Within r²SCAN molecular dynamics, one impact of a neutral 25 eV Xe atom on clean (110) surface of molybdenum (normally incident on a substrate at 0 K, aimed 0.1 Å off the outermost molybdenum atom, along a line 0.10 Å from top-layer molybdenum and 1.47 Å from molybdenum 2.1 Å beneath the top, depths from the outermost substrate atom, negative on the vacuum side) (remark: the total energy wasn't well conserved; one trajectory, not a mean) is found to have a potential energy change at 84.9 fs of 10.70 eV, a potential energy change at 128.6 fs of 17.13 eV, a potential energy change at 211.8 fs of 14.87 eV, a potential energy change at 294.2 fs of 5.36 eV, a potential energy change at 358.3 fs of 8.51 eV and a potential energy change at 407.1 fs of 6.99 eV.

Within r²SCAN molecular dynamics, the recoil ejection of S from the surface of initially clean Cu(110) with 16.7 S atoms added per nm² (individual trajectory of sulfur recoiling perpendicularly outward from the very top of the slab, initial kinetic energy 5.734 eV, 4 S–Cu bonds to the surface, 0 K, 0.72 nm² cell) is found to have a potential energy change at 9.11 fs of 0.66 eV, a potential energy change at 19.53 fs of 2.08 eV, a potential energy change at 32.38 fs of 3.35 eV, a potential energy change at 45.71 fs of 4.03 eV, a potential energy change at 66.15 fs of 4.63 eV and a potential energy change at 91.38 fs of 4.94 eV.

One impact of a neutral 5 eV Cl atom on clean (110) surface of tungsten (perpendicular impact on a slab at 0 K, lateral offsets of 0.87 Å from an uppermost W and 0.84 Å from W lying 2.1 Å below the top, depth positive below the highest host atom) was studied in r²SCAN molecular dynamics (remark: the total energy wasn't well conserved; one trajectory, not a mean), where its potential energy change at 1.3 fs equals -1.73 eV, its potential energy change at 11.4 fs equals -2.75 eV, its potential energy change at 20.9 fs equals -3.48 eV, its potential energy change at 32.9 fs equals 1.97 eV, its potential energy change at 34.9 fs equals 2.29 eV and its potential energy change at 46.4 fs equals -3.22 eV.

One impact of a neutral 25 eV Ar atom on Si(111):H (one H per top Si atom) after exchange of 5.2 H per nm² for F (at normal incidence onto a 0 K slab, aimed 0.1 Å from the highest Si, flight line 0.10 Å from H (1.5 Å above the top) and 0.10 Å from Si (at the top), depth below the top host atom, heights above it negative) was studied in r²SCAN molecular dynamics (remark: one trajectory, not a mean), where its potential energy change at 332.2 fs equals 11.07 eV.

The recoil ejection of Si(CH3) from the surface of α-cristobalite SiO2(101) with 4.9 Si-CH3 per nm² (1.63 nm² cell, 0 K, one simulation of a 27.35 eV kick along the outward normal to the whole Si(CH$_{3}$) unit, which is anchored by 3 Si-O bonds and whose Si sits 2.42 Å below the top atom) was studied in r²SCAN molecular dynamics, where its potential energy change at 259.41 fs equals 16.84 eV and its potential energy change at 302.91 fs equals 16.36 eV.

Within r²SCAN molecular dynamics, the recoil ejection of Ga from the surface of GaAs(100)-(2×2), ending in As-S pairs (one trajectory following a 9.38 eV push of Ga directly away from the surface along its normal, 3 Ga-As and 1 Ga-S bonds holding it, 1.50 Å beneath the uppermost atom, 1.28 nm² cell at 0 K) is found to have a potential energy change at 94.31 fs of 4.44 eV, a potential energy change at 111.55 fs of 5.10 eV, a potential energy change at 130.16 fs of 5.70 eV, a potential energy change at 150.33 fs of 6.23 eV, a potential energy change at 172.22 fs of 6.68 eV and a potential energy change at 195.6 fs of 6.92 eV.

The recoil ejection of Al from the surface of bare amorphous Al2O3 (kick along the outward normal to the Al atom, which has 4 Al-O bonds to the surface and lies 1.23 Å below the highest atom, 1.11 nm² cell at 0 K, one trajectory after a recoil of 19.55 eV) was studied in r²SCAN molecular dynamics (remark: a learned potential made the glass), where its potential energy change at 41.75 fs equals 12.71 eV, its potential energy change at 49.37 fs equals 13.67 eV, its potential energy change at 59.38 fs equals 14.56 eV, its potential energy change at 70.33 fs equals 15.08 eV and its potential energy change at 80.11 fs equals 15.66 eV.

Within r²SCAN molecular dynamics, the recoil ejection of Zn from the surface of hexagonal (wurtzite) ZnO(10$\bar{1}$0), starting from the bare surface, with 2 F in place of O at 0.7 per nm² (one trajectory following a 9.324 eV push of Zn directly away from the surface along its normal, 2 Zn-O and 2 Zn-F bonds holding it, 1.36 Å beneath the uppermost atom, 1.34 nm² cell at 0 K) is found to have a potential energy change at 117.8 fs of 6.22 eV and a potential energy change at 144.04 fs of 6.94 eV.

Within r²SCAN molecular dynamics, one impact of a neutral 25 eV Ar atom on TiN(111), with a full layer of NH in the places of the next N (impinging along the normal, lateral distances 1.44 Å to H raised 1.0 Å above the top and 1.54 Å to H raised 1.0 Å above the top, 0 K slab, depths referenced to the host's top atom (positive below, negative above)) (remark: one trajectory, not a mean) is found to have a potential energy change at 1.2 fs of -0.03 eV, a potential energy change at 7.1 fs of 0.03 eV, a potential energy change at 13 fs of 0.64 eV, a potential energy change at 19 fs of 2.84 eV, a potential energy change at 26.6 fs of 8.13 eV and a potential energy change at 36.8 fs of 16.95 eV.

The recoil ejection of N from the surface of initially bare cubic TaN(100), then modified (N replaced by O: 5.2 per nm²) (kick along the outward normal to the N atom, which has 4 N-Ta bonds to the surface and lies 2.38 Å below the highest atom, 0.77 nm² cell at 0 K, one trajectory after a recoil of 11.41 eV) was studied in r²SCAN molecular dynamics, where its potential energy change at 4.39 fs equals 1.34 eV, its potential energy change at 9.15 fs equals 2.82 eV, its potential energy change at 14.41 fs equals 4.67 eV, its potential energy change at 20.74 fs equals 7.06 eV, its potential energy change at 30.18 fs equals 7.89 eV and its potential energy change at 42.77 fs equals 8.56 eV.

One impact of a neutral 25 eV H atom on restructured amorphous Si$_{3}$N$_{4}$ with fluorine and NH (impinging along the normal, aimed 0.1 Å from the highest Si, with the line 0.69 Å from an F atom 0.6 Å over the top and 0.10 Å from an Si atom 0.8 Å under the top, surface at 0 K, depths below the host's highest atom (above it negative)) was studied in r²SCAN molecular dynamics (remark: one trajectory, not a mean; a learned potential made the glass), where its potential energy change at 57 fs equals 1.98 eV.

One impact of a neutral 15 eV Ar atom on bare MgO(100) (incident along the normal, aimed at a point 0.1 Å from the middle of the widest gap between the top atoms, on a line that passes 1.40 Å from O at the top and 1.45 Å from Mg at the top, slab at 0 K, depths below the host's highest atom, negative above it) was studied in r²SCAN molecular dynamics (remark: the total energy wasn't well conserved; one trajectory, not a mean), where its potential energy change at 74 fs equals 12.25 eV, its potential energy change at 107 fs equals 6.81 eV, its potential energy change at 125 fs equals 3.66 eV, its potential energy change at 138.7 fs equals 5.53 eV, its potential energy change at 151.8 fs equals 5.23 eV and its potential energy change at 164.9 fs equals 4.78 eV.

The recoil ejection of HfF3 from the surface of a-HfO$_{2}$, initially bare, after adding HF at 15.1 nm⁻² (1.19 nm² cell, 0 K, one simulation of a 14.88 eV kick along the outward normal to the whole HfF$_{3}$ unit, which is anchored by 3 Hf-F bonds and whose Hf sits 1.54 Å below the top atom) was studied in r²SCAN molecular dynamics (remark: may be off, as the trajectory didn't conserve energy well; a learned potential made the glass), where its potential energy change at 14.8 fs equals 1.21 eV, its potential energy change at 31.3 fs equals 2.93 eV, its potential energy change at 47.8 fs equals 4.04 eV, its potential energy change at 67.3 fs equals 4.87 eV, its potential energy change at 88.3 fs equals 4.94 eV and its potential energy change at 110.8 fs equals 5.58 eV.

One impact of a neutral 15 eV Ar atom on isolated h-BN monolayer (normal incidence, aimed 0.1 Å from the highest B atom, on a line passing 0.10 Å from an B at the top and 1.38 Å from an N at the top, slab at 0 K, depths below the host's highest atom, negative above it) was studied in r²SCAN molecular dynamics (remark: one trajectory, not a mean), where its potential energy change at 91.5 fs equals 5.72 eV, its potential energy change at 121.1 fs equals 6.09 eV and its potential energy change at 163 fs equals 7.29 eV.

The recoil ejection of Si from the surface of bare C54-TiSi2(001) (kick 25° from the outward normal at a random open azimuth to the Si atom, which has 4 Si-Ti and 3 Si-Si bonds to the surface and is outermost, 1.57 nm² cell at 0 K, one trajectory after a recoil of 8.072 eV) was studied in r²SCAN molecular dynamics, where its potential energy change at 67.03 fs equals 4.47 eV, its potential energy change at 84.95 fs equals 5.12 eV, its potential energy change at 104.61 fs equals 5.58 eV and its potential energy change at 130.42 fs equals 5.79 eV.

The recoil ejection of ZnF from the surface of a-InGaZnO$_{4}$ with OH (reconstructed) + 3.4 HF nm⁻² (ZnF (bridging ligands included) given a 8.927 eV kick normal to and out of the surface, 3 Zn-O and 1 F-Zn bonds to the surface, Zn lying 1.29 Å below the top atom, 1.16 nm² lateral cell, 0 K, one MD run) was studied in r²SCAN molecular dynamics (remark: may be off, as the trajectory didn't conserve energy well; a learned potential made the glass), where its potential energy change at 11.8 fs equals 0.60 eV, its potential energy change at 23.8 fs equals 1.29 eV, its potential energy change at 35.8 fs equals 2.19 eV, its potential energy change at 50.8 fs equals 3.54 eV, its potential energy change at 67.3 fs equals 4.50 eV and its potential energy change at 88.3 fs equals 4.98 eV.